the MgWRh2(110) surface in P4/mmm, no. 123 (8.1 Å thick film) was studied in MS-PBEl, where its work function equals 4.5 eV.
Pt6Ag3AuCu4 in P1, no. 1 was studied in EAM (force field), where its shear modulus (Hill average) equals 55.38 GPa, its Young's modulus (Hill average) equals 152.0 GPa, its highest zone-centre vibration of the computed cell equals 216.5 cm⁻¹, its energy of mixing from Pt3Ag2Cu2 and Pt3Au2Cu2 in the C2/m structure equals -4.156 meV/atom, its Poisson's ratio (Hill average) equals 0.372 and its longitudinal speed of sound in a polycrystal equals 4.090 km/s.
Within HSE06, a neutral Pd-site vacancy (site 3 of 4) in Hf2MnPd9 in P4/mmm, no. 123 (24-atom supercell, referenced to the pure elements) (remark: doubtful: it includes the strain energy of another functional's geometry) is found to have a formation energy of 2.3 eV.
the Ti5In2Bi(100) surface in I4/mmm, no. 139 (6.3 Å thick film) was studied in HISS, where its computed band gap equals 0.0 eV.
the In2GaPSb2(100) surface in I-4m2, no. 119 (10.9 Å thick film) was studied in r2SCAN, where its electron affinity equals 4.0 eV.
Within r2SCAN, a neutral Sc-site vacancy in ScNi2Ga in Fm-3m, no. 225 (periodic cell with 32 atoms) is found to have a mean outward shift of the defect site's first shell of neighbours of -0.231 Å and a largest shift of a host atom of 0.231 Å.
Te substituting for S in TiS in P-6m2 (1 in 27) was studied in PBEsol, where its density of states within about 0.4 eV of the Fermi level equals 0.331 states/eV per atom.
Neutral antisite Pb on the Se sublattice (next to 3 Pb) in a sheet of PbSnSe2 (36-atom supercell, referenced to the pure elements) was studied in r2SCAN+rVV10 (remark: doubtful), where its formation energy equals 1.8 eV.
Within LDA, the ZrPd2Cu(001) surface in Pmmn, no. 59 (9.7 Å thick film) is found to have a density of states within about 0.2 eV of the Fermi level of 0.581 states/eV per atom.
Within HSE06, the Cs2RbAsF6(110) surface in Fm-3m, no. 225 (10.0 Å thick film) is found to have an electron affinity of 1.4 eV.
ScPbIO6 in P312, no. 149 was studied in r2SCAN, where its lattice constant a equals 5.379 Å and its lattice constant c equals 5.266 Å.
the ScHfZn2(110) surface in Fm-3m, no. 225 (6.9 Å thick film) was studied in PBEsol, where its density of states within about 0.2 eV of the Fermi level equals 0.985 states/eV per atom.